Compound  Symmetry  System  Functional  Remark  Result
amorphous Si28B24N54C8H10 cell representing SiBCN with 8 at.% H  -  reaction B-N + HBr → B-Br + H-N of one molecule with one B-N bond, for one 1.43 Å bond taken as typical, between an attacked B with 2 N and 1 C nearest neighbours and a leaving N with 2 B and 1 Si at 107° and 120° to the bond  PBE0-D3(BJ) on r²SCAN+rVV10 geometries  the glass is a bond-switching model; this glass's gap and easiest reactions may be those of defects  calculated gap of the cell at Γ (before the molecule comes) 3.82 eV; calculated gap of the cell at Γ (with the molecule beside it, before it reacts) 3.82 eV
bare Ru(0001)  -  band of the skeletal bend at CH bonded to two C and Ru (mixed with the bend of CH bonded to two C and Ru; skeletal bend at Ru bonded to two C and 9 Ru; the higher in wavenumber of 2 such; one mode per cell) at the reacting site before the step C5H5* + H* → CpH (earlier: CpH dissociates at a bond to H), 1.0 nm² cell  PBEsol  such values missed their lab check in r2SCAN+rVV10  harmonic wavenumber 743 cm-1
rutile GeO2  P42/mnm  Ga on Ge's site next to Si on Ge's site, charge +1, spin 1, about Cs symmetry, nucleus: O with 2 Ge at 1.98 to 2.01 Å and 1 Ga at 2.10 Å, with the most spin  PBEsol on HSE06 geometries  not a gapped ground state in this method  isotropic ¹⁷O hyperfine coupling a -9.16 MHz; axial ¹⁷O hyperfine coupling b (A∥ = a + 2b) -33.1 MHz; quadrupole coupling eQVzz/h of ¹⁷O -2.28 MHz; net spin on the atom (in its Voronoi cell) 0.447 electrons
clean Si(100)-p(2×2) with buckled dimers  -  Mo atom (bonded to 5 Cl) of intact adsorbed MoCl5, areal coverage of 0.85 per square nanometer  r²SCAN on r²SCAN+rVV10 geometries  may be in another magnetic state; at best metastable, as a reacted form is lower  Bader charge of Mo (ground state) 1.53 e; local spin moment of Mo (ground state) 0.88 μB
a-InGaO (In:Ga = 1:5)  -  O atom (bonded to 3 Ga; 2.50 Å from the defect) at an O vacancy holding two H (charge +2; as one H on metal and a hydroxyl; the missing O was bonded to 3 Ga; nearest metals Ga at 1.8 Å, Ga at 2.1 Å, Ga at 2.1 Å, Ga at 3.1 Å and Ga at 3.6 Å)  HSE06 on r²SCAN geometries  such values missed their lab check; a learned potential made the glass  quadrupole coupling C_Q of ¹⁷O 5.26 MHz
hydroxylated (0001) surface of α-Al2O3 with a bridging OH density of 15.3 nm⁻²  -  O atom (in a molecule with no bond to the surface; bonded to H and P; donating an H bond to O; one of 2 alike) of intact adsorbed BuPO3H2, areal coverage of 0.73 per square nanometer  HSE06 ΔSCF on r²SCAN+rVV10 geometries  its lab check passed, but had no case like this  core-level O 1s binding energy (from the vacuum level of the adsorbate-free surface, calibrated to one measured line) 536.74 eV; core-level O 1s binding-energy shift (relative to the substrate's own line) 2.58 eV
surface reaction CH3OH_ads → CH2OH_ads + H_ads on Mo(110) with 12.5 × 10¹⁴ cm⁻² of preadsorbed CO  -  slab area 1.12 × 10⁻¹⁴ cm² per cell  RPBE//rev-vdW-DF2  the reactant is unbound in this method, so this means little  activation barrier from the adsorbed reactant 1.56 eV
amorphous In-Zn oxide (In:Zn = 2:1)  -  O atom (bonded to 3 In; to 3 In and 1 Zn without the defect; 3.33 Å from the defect) at interstitial H (charge -1; as H on metal; nearest metals Zn at 1.6 Å, Zn at 2.4 Å, In at 2.7 Å, In at 3.3 Å and In at 3.4 Å)  LAK on r²SCAN geometries  such values missed their lab check; a learned potential made the glass; usually not the lowest form at this charge; the sign means little, as η is near 1  quadrupole coupling C_Q of ¹⁷O 3.37 MHz
(001)-oriented Si with an otherwise H-saturated 2×1 surface reconstruction  -  reaction F* + H* → HF(g) (recombinative desorption) at facing atoms of two dimer rows (Ge-F and Ge-H), simulation box cross-sectional area: 2.36 nm2  r²SCAN+rVV10  -  zero-point correction to the activation barrier -0.11 eV
amorphous indium gallium zinc oxide with an atomic ratio of In:Ga:Zn = 2:1:2  -  O atom (bonded to 2 In, 1 Ga and 1 Zn; to 2 In and 1 Zn without the defect; 2.64 Å from the defect) at an O vacancy with one H 2.9 Å away (charge -1; as H on metal; the missing O was bonded to 2 Ga and 1 Zn; the metals nearest to the vacant site are In at 2.1 Å, In at 2.1 Å, Zn at 2.2 Å, Zn at 3.3 Å and Ga at 3.4 Å)  LAK on r²SCAN geometries  such values missed their lab check; a learned potential made the glass; it may ionize in a larger cell; metals trap two of the electrons, and in HSE06 such forms are almost never as stable as charge +1; includes a lasting rearrangement of the glass  quadrupole coupling C_Q of ¹⁷O -2.09 MHz
substitutional Ag at a top-layer Ru site of Al/Ru-terminated RuAl(110)  -  -  rev-vdW-DF2  -  height of Ag above the clean surface's top atoms 0.19 Å; displacement of Ag from the lattice site 0.21 Å; distance from Ag to the nearest Al 2.67 Å; distance from Ag to the nearest Ru 2.99 Å; Bader charge of Ag -0.78 e; largest displacement of a host atom 0.11 Å
a-InZnO (In:Zn = 1:5)  -  O atom (bonded to 2 In and 2 Zn; 3.99 Å from the defect) at interstitial H (charge -1; as H on metal; nearest metals In at 1.8 Å, Zn at 1.8 Å, Zn at 2.8 Å, Zn at 2.9 Å and Zn at 3.0 Å)  HSE06 on r²SCAN geometries  such values missed their lab check; a learned potential made the glass; usually not the lowest form at this charge  quadrupole coupling C_Q of ¹⁷O -2.38 MHz
α-cristobalite SiO2(101) at 4.9 NH2/nm²  -  etch step (*O)3SiF + HCl(g) → (*O)2SiClF + *OH (HCl breaking the Si-O back bond), simulation box with 1.63 nm² in-plane area  r²SCAN+rVV10  the surface is metastable, as it has a lower form  zero-point correction to the transition-state energy (relative to the separated reactants) 0.12 eV; zero-point correction to the reaction energy (from the separated reactants to the product) 0.12 eV
GeS2 in non-crystalline form  -  one CO molecule, at the bottleneck in one periodic cell, closest contact 3.00 Å between O of the gas and S of the glass, opening centred 2.46 Å from the nearest atom of the undisturbed structure  PBE0-D3(BJ) on r²SCAN+rVV10 geometries  not checked against measurements; a learned potential made the glass  barrier to permeation (highest point of the easiest path through the glass, relative to the free gas) 0.24 eV; barrier to diffusion (highest point of the easiest path through the glass, relative to the lowest site) 0.44 eV
A-type lanthanum oxide  -  germanium–yttrium defect pair (Ge_La–Y_La), charge +1, atom: O with 1 Ge at 1.81 Å, 1 Y at 2.28 Å and 2 La at 2.48 to 2.49 Å, 1.8 Å from the defect  HSE06 ΔSCF on r²SCAN geometries  such values missed their lab check  core-level O 1s binding-energy shift (relative to the same site in the perfect crystal) 1.40 eV; core-level O 1s binding-energy shift (relative to the mean over O's sites in the perfect crystal) 1.53 eV
solid Al2(tBu)4(C2H5N2)(NH2) (C2H5N2 has SMILES C=N[N-]C)  -  molecular crystal, space group P21/c, 4 formula units per primitive cell  r²SCAN+rVV10//rev-vdW-DF2  the same calculation in rev-vdW-DF2 missed its lab check on differences between like compounds  static sublimation energy (no vibrations) 135.4 kJ/mol; sublimation enthalpy at 298 K (estimated as the static energy minus 2RT) 130.4 kJ/mol
reaction Sc(Me-amd)Cp2* → Sc(CH3NC(CH3)NCH2)Cp2* + H* on Al/Sc-terminated Al3Sc(111) precovered with 3.4 C2H5 per nm²  -  2.03 nm² cell, Me-amd: N,N'-dimethylacetamidinate  optB88-vdW//rev-vdW-DF2  the same calculation in rev-vdW-DF2 missed its lab check on clean surfaces' barriers  activation barrier from the adsorbed reactant 1.29 eV; energy of the transition state relative to the gas-phase reactant 0.21 eV
As substituting for Ga near the interface of HfO2 on GaAs(110)  -  d = 4.9 Å from interface 2 into GaAs, bottom (110) face of GaAs facing HfO2, 4-fold As coordination  HSE06  one site in one model; this method missed its lab check; includes rebonding  mass-weighted displacement ΔQ between the charge states (0/-2) 14.5 amu^½ Å
amorphous In-Ga-Zn oxide (In:Ga:Zn = 10:1:1)  -  O atom (bonded to 3 In and 1 Ga at 1.94 to 2.29 Å), defect-free, quenched sample 5  r²SCAN with semicore states  such values missed their lab check; a learned potential made the glass  quadrupole coupling C_Q of ¹⁷O 4.89 MHz
Cu  Fm-3m  adsorbed atomic P on the (100) surface, unreconstructed, with the step along [011], on the vicinal (9 -1 1) surface with terraces 11.4 Å wide, one P per 7.6 Å of step, with P in the terrace's middle, bonded to 4 Cu of the terrace  PBEsol  converged only to about 0.04 eV  change in the work function from the clean surface's 0.20 eV
reaction Ti(CH3CH(CH3)O)4* → Ti(CH3CH(CH3)O)3(CH3C(CH3)O)* + H* on Si-terminated C54-TiSi2(111) precovered with 7.7 Cl per nm²  -  slab area 1.82 × 10⁻¹⁴ cm² per cell  optB88-vdW//rev-vdW-DF2  the same calculation in rev-vdW-DF2 missed its lab check on clean surfaces' barriers; the surface itself rearranges; the layer rearranges into a higher form than its reference, and a lower one may exist; may include a further rebuilding of the surface; any barrier to entering the layer is left out  energy of the transition state relative to the gas-phase reactant 0.30 eV
hafnon (hafnium silicate)  -  fluorine–nitrogen defect pair (F_O–N_O), charge +1, spin 1/2, about Cs symmetry, nucleus: O with 1 Si at 1.63 Å and 2 Hf at 2.11 to 2.29 Å, 2.76 Å from the atom with the most spin, mean of 2 alike  DD-PBE0 on HSE06 geometries  -  isotropic ¹⁷O hyperfine coupling a -10.4 MHz; axial ¹⁷O hyperfine coupling b (A∥ = a + 2b) -4.40 MHz; net spin on the atom (in its Voronoi cell) 0.025 electrons
monoclinic gallium oxide  -  germanium–zinc defect pair (Ge_Ga–Zn_Ga), charge +1, spin 1/2, on the Ga site with 4 O at a mean 1.84 Å and the Ga site with 4 O at a mean 1.84 Å, about C1 symmetry, nucleus: Ge with 4 O at 1.74 to 1.78 Å, part of the defect, 4.73 Å from the atom with the most spin  HSE06  the isotropic part lacks core polarization  isotropic ⁷³Ge hyperfine coupling a 0.12 MHz; axial ⁷³Ge hyperfine coupling b (A∥ = a + 2b) -0.02 MHz
reaction Ir(MeCp)(chd)* → Ir(cyclo[CH2CHCHCHCHCH])(MeCp)* + H* on Ir(211) precovered with 5.5 H per nm²  -  1.82 nm² cell, chd: 1,3-cyclohexadiene  optB88-vdW//rev-vdW-DF2  the same calculation in rev-vdW-DF2 missed its lab check on clean surfaces' barriers; the clean surface's value is doubtful; it binds differently on the clean surface  energy of the transition state less that on the clean surface, both relative to the gas 0.90 eV
polar orthorhombic (Pca21) ZrO2 with Ce on 6.25% of the cation sites  -  (111) film, in-plane biaxial strain +1%, a single quasi-random Zr30Ce2O64 configuration, best (lowest) unconstrained path found for reversing P in 32 f.u.  r²SCAN+rVV10  -  volume per cation site (at the transition state) 34.65 Å³; calculated band gap (at the transition state) 2.54 eV
bond scission of adsorbed PtF4 that gives PtF3* and F* on platinum (111)  -  -  harmonic transition-state theory on r²SCAN+rVV10//rev-vdW-DF2  the same calculation in rev-vdW-DF2 missed its lab check on barriers  log10 of the forward rate constant in s⁻¹ (200 °C) 6.0; log10 of the forward rate constant in s⁻¹ (300 °C) 7.2; log10 of the forward rate constant in s⁻¹ (400 °C) 8.0; log10 of the backward rate constant in s⁻¹ (300 °C, per site at unit coverages) 6.8
β-Si3N4(0001) with 6.0 NH2 and 6.0 NH per nm²  -  reaction N-H* + Al(OiPr)3 → N-Al(OiPr)2* + iPrOH (first ligand exchange), 1.50 nm² cell  RPBE//r²SCAN+rVV10  not checked against measurements  adsorption energy before reaction (negative if bound) -0.56 eV; reaction energy (from the separated reactants to the separated products) 0.59 eV; reaction energy (from the separated reactants to the separated products, at the best site found) 0.36 eV; reaction energy (from the separated reactants to the adsorbed products, before desorption) 0.26 eV; desorption energy of the gaseous product 0.33 eV
wurtzite GaN  P63mc  Be on Ga's site next to In on Ga's site, charge 0, spin 1/2, about C1 symmetry, nucleus: Ga with 4 N at 1.93 to 1.96 Å, 1.94 Å from the atom with the most spin  r²SCAN on HSE06 geometries  the isotropic part lacks core polarization; in a test radical the isotropic part was over 25% off the all-electron value  isotropic ⁶⁹Ga hyperfine coupling a -96.3 MHz; axial ⁶⁹Ga hyperfine coupling b (A∥ = a + 2b) -0.41 MHz
SiHOCH(CH3)2(a) → CH3CH(CH3)O(a) + SiH(a), Ti5Si3(0001), Si/Ti termination  -  -  harmonic transition-state theory on rev-vdW-DF2  this method missed its lab check on barriers; the program warned about an electronic state; the barrier may be too low, as DFT didn't follow the whole path  log10 of the forward rate constant in s⁻¹ (200 °C) 9.6; log10 of the forward rate constant in s⁻¹ (300 °C) 10.2; log10 of the forward rate constant in s⁻¹ (400 °C) 10.7; log10 of the backward rate constant in s⁻¹ (300 °C, per site at unit coverages) 1.0
aqueous cleavage of the Si-O bond of Si(CH3)(OH)2-OSiH3 (a cluster model of a low-k organosilicate) by H2O2 (keeping its O-O bond)  -  plus 3 explicit H2O, etchant conc. 1 M, proceeding associatively  LC-ωPBE-D3(BJ)/SMD//B3LYP-D4  this method missed its lab check; in ωB97M-V/SMD it lies below a neighboring minimum, so is no barrier from that side  Gibbs energy of the first transition state relative to the separated reactants (Si-O forms and 2 H transfers, 25 °C) 97.0 kJ/mol; Gibbs energy of the second transition state relative to the separated reactants (H transfer, 25 °C) 99.5 kJ/mol
the gas-phase protolysis W(CH3O)3Cl2 + CH3OH → W(CH3O)4Cl + HCl  -  -  collision-limit rate theory on PW6B95-D3(BJ)//ωB97X-D3(BJ)  the same calculation in ωB97M-V missed its lab check on rates; no saddle was found, and the real rate may be far lower; a second search found a slower path, over a saddle; strong spin-orbit coupling is left out  log10 of an upper bound on the rate constant in cm³ molecule⁻¹ s⁻¹ (100 °C, high-pressure limit) -13.5; log10 of an upper bound on the rate constant in cm³ molecule⁻¹ s⁻¹ (200 °C, high-pressure limit) -12.9; log10 of an upper bound on the rate constant in cm³ molecule⁻¹ s⁻¹ (300 °C, high-pressure limit) -12.5; log10 of an upper bound on the rate constant in cm³ molecule⁻¹ s⁻¹ (400 °C, high-pressure limit) -12.1
anatase cell of 24 TiO2 units in which yttrium replaces 2 of the titanium atoms and 1 oxygen atom is missing  -  stress-free Pm cell, most stable ordering found, in the frame of the ideal anatase cell with a ≤ b  r²SCAN+rVV10  not checked against measurements; includes local shifts around the defects  mean polar displacement of Ti along a 0.000 Å; mean polar displacement of Ti along b 0.011 Å; mean polar displacement of Ti along c 0.003 Å